DFT results

tetragonal Al₃Zr
functional: r2SCAN
mean Bader basin volume (Zr): 16.5 Å³
mean Bader basin volume (Al): 17.5 Å³

CuBa₂Li₇N₄ (space group Imm2, no. 44)
functional: r2SCAN
energy above hull: 10 meV/atom
cohesive energy: 3.20 eV/atom
density: 3.60 g/cm³

GeV₄Se₄S₄ (space group F4̄3m, no. 216)
functional: r2SCAN
bulk over shear modulus: 1.39
longitudinal sound speed: 4.75 km/s
transverse sound speed: 2.88 km/s
mean sound speed: 3.18 km/s
Debye temperature: 348 K
minimum lattice thermal conductivity: 0.79 W/(m K)

BiRu₂La₅ (space group I4/mcm, no. 140)
functional: r2SCAN
wavelength (dip in reflectance): 450 nm
reflectance (dip in reflectance): 47 %

Co₂BaCsBr₈ (space group P1̄, no. 2)
functional: r2SCAN+U+rVV10
distance to the next valence band of its spin: 0.00 eV

Ga₂Au₃Ag (space group C2/c, no. 15)
functional: r2SCAN
resistivity times mean free path along worst axis: 18.9 ×10⁻¹⁶ Ω m²

Mo₂WSe₆ (space group P6̄m2, no. 187)
functional: r2SCAN
r2SCAN gap without the coupling: 1.09 eV

C₁₅H₁₆AlN₃O (space group P1̄, no. 2)
functional: r2SCAN+rVV10
hole mass (at 18° from the normal to the bc plane): 3.5 m_e
hole mass (at 8° from [1−1−1]): 5.5 m_e
hole mass (at 13° from [01−1]): 32 m_e

AgPt₅Ca₆ (space group Cmmm, no. 65)
functional: r2SCAN
formation energy: -0.85 eV per atom

SnGe₂Se₃ (space group P3m1, no. 156)
functional: r2SCAN+rVV10
elastic constant (C11): 97.9 GPa
elastic constant (C12): 24.5 GPa
elastic constant (C13): 26.7 GPa
elastic constant (C33): 34.9 GPa
elastic constant (C44): 32.8 GPa
elastic constant (C14): 22.5 GPa

La2Au3Al4Si2 (space group Cmmm)
functional: r2SCAN
nearest neighbours (Si–Si): 2.45 Å
nearest neighbours (Au–Si): 2.48 Å
nearest neighbours (Au–Al): 2.59 Å
nearest neighbours (La–Si): 3.22 Å

Fe₃Mn₂Ge (space group I4₁/amd, no. 141)
functional: r2SCAN
volume: 12.4 Å³ per atom